Computed values

Within a study of an altermagnet's splitting in HSE06 (with r²SCAN's k-mesh correction), Cu2Mn2GeTe4 (Fmm2) (remark: from a coarse k-mesh) is found to have a HSE06 mean altermagnetic band splitting of 0.037 eV.